Computed values

| crystal | space group | case | method | result |
|---|---|---|---|---|
| cubic ZrIr3B | Pm-3m | - | DFT-PBEsol | min. optical phonon freq. at Γ (imag. as negative) 72.71 cm-1; reflectance R at λ = 589 nm 41.71 %; n(589 nm) 4.352; k (589 nm) 1.103; n(193 nm) 1.549; k (193 nm) 2.015 |
| cubic TiWMn4 | F-43m | - | MACE-MPA-0 (machine-learned potential) | min. optical phonon freq. at Γ (imag. as negative) 78.32 cm-1 |
| C10H14FeN4O12 | P-1 | at 8 GPa | r²SCAN+rVV10 | min. optical phonon freq. at Γ (imag. as negative) 75.92 cm-1 |
| orthorhombic Ga4BAs2Sb3 | Imm2 | - | SevenNet-0+D3(BJ) (machine-learned potential) | min. optical phonon freq. at Γ (imag. as negative) 40.79 cm-1 |
| rhombohedral Na2LiWO3Br3 | R3 | - | PET-OMAD-S (machine-learned potential) | min. optical phonon freq. at Γ (imag. as negative) 17.87 cm-1 |
| orthorhombic TaPtGe | Pnma | - | DFT-PBEsol | min. optical phonon freq. at Γ (imag. as negative) 32.95 cm-1 |
| Fe5CoNi4 | Cmmm | - | EAM (force field) | min. optical phonon freq. at Γ (imag. as negative) 119.4 cm-1 |
| Al5B2P2As5 | R3m | - | MACE-MPA-0 (machine-learned potential) | min. optical phonon freq. at Γ (imag. as negative) 40.87 cm-1 |
| tetragonal CoPtSi4 | P4/mmm | - | DFT-PBEsol | min. optical phonon freq. at Γ (imag. as negative) 133.6 cm-1 |
| trigonal HgZn2S2Se | P3m1 | - | Stillinger-Weber (force field) | min. optical phonon freq. at Γ (imag. as negative) 58.99 cm-1 |
| tetragonal TiZrCN | P4mm | - | PET-OMat-S (machine-learned potential) | min. optical phonon freq. at Γ (imag. as negative) 162.5 cm-1 |
| monoclinic NbTa2W8 | C2/m | - | DFT-PBEsol | min. optical phonon freq. at Γ (imag. as negative) 108.3 cm-1 |
| trigonal Mg2CdZnO4 | P3m1 | - | DFT (r2SCAN) | min. optical phonon freq. at Γ (imag. as negative) 50.54 cm-1 |
| monoclinic In3GaP3Sb | Cm | - | DFT-PBEsol | min. optical phonon freq. at Γ (imag. as negative) 34.71 cm-1 |
| orthorhombic TlScO2 | Ima2 | - | MACE-MPA-0 (machine-learned potential) | min. optical phonon freq. at Γ (imag. as negative) 25.50 cm-1 |
| monoclinic C6H3Cl2NO2 | P21/m | under 6 GPa | rVV10 | min. optical phonon freq. at Γ (imag. as negative) 37.72 cm-1 |